Computed values

1. Ni (space group Fm-3m), (111) surface, 6.0 Å film: PBEsol surface energy per unit area 2.30 J/m² [measured: Ni (Fm-3m): mean surface energy 2.3 J/m²]
2. (101̄0) hexagonal MoCo₅ surface (space group P6̄2m, no. 189), 7.5 Å slab: HSE06 (remark: doubtful: it includes the strain energy of another functional's geometry) surface energy per unit area 1.59 J/m²
3. (110) tetragonal Mg₄TiPt₅ surface (space group P4/mmm, no. 123), 6.2 Å slab: r2SCAN+SOC (remark: doubtful: it includes the strain energy of another functional's geometry) surface energy per unit area 1.56 J/m²
4. (110) tetragonal MgInSnBi surface (space group P4mm, no. 99), 12.2 Å slab: r2SCAN+SOC (remark: doubtful: it includes the strain energy of another functional's geometry) surface energy per unit area 0.34 J/m²
5. (110) tetragonal Ti₄FeRh surface (space group P4/mmm, no. 123), 8.5 Å slab: vdW-DF2 (remark: doubtful: it includes the strain energy of another functional's geometry) surface energy per unit area 1.74 J/m²
6. (101) tetragonal ZrW₄Mo₅ surface (space group P4/mmm, no. 123), 12.4 Å slab: HSE06 (remark: doubtful: it includes the strain energy of another functional's geometry) surface energy per unit area 3.58 J/m²
7. (001) tetragonal CaPt₄Ge₂ surface (space group P4₂/mnm, no. 136), 9.8 Å slab: HSE06 (remark: doubtful: it includes the strain energy of another functional's geometry) surface energy per unit area 1.45 J/m²
8. CaCo2Si2 (space group I4/mmm), (100) surface, 11.5 Å film: HSE06 (remark: doubtful: it includes the strain energy of another functional's geometry) surface energy per unit area 2.05 J/m²
9. (010) orthorhombic TaPd₆Cu₅ surface (space group Cmmm, no. 65), 17.6 Å slab: vdW-DF3-opt1 (remark: doubtful: it includes the strain energy of another functional's geometry) surface energy per unit area 1.80 J/m²
10. (110) orthorhombic palladium monogermanide surface, 9.1 Å slab: PBEsol surface energy per unit area 1.41 J/m²
11. (100) orthorhombic ZrNi₅B₂ surface (space group Immm, no. 71), 6.7 Å slab: r²SCAN surface energy per unit area 2.64 J/m²
12. ScTiNi (space group P-62m), (10-10) surface, 9.1 Å film: r²SCAN (remark: doubtful: it includes the strain energy of another functional's geometry) surface energy per unit area 2.12 J/m²
13. (110) monoclinic Ir₂Co₂NiAl₅ surface (space group P2/m, no. 10), 5.3 Å slab: BEEF-vdW (remark: doubtful: it includes the strain energy of another functional's geometry) surface energy per unit area 2.53 J/m²
14. (001) orthorhombic YScIr surface (space group Pnma, no. 62), 12.8 Å slab: r2SCAN+SOC surface energy per unit area 1.21 J/m²
15. (101̄0) hexagonal LaRhGa surface (space group P6̄2m, no. 189), 12.3 Å slab: PET-MAD-S 1.6 (machine-learned potential) surface energy per unit area 1.09 J/m²
16. La3Pd2CuIn3 (space group P-62m), (10-10) surface, 6.6 Å film: PET-OMAD-S (machine-learned potential) surface energy per unit area 1.06 J/m²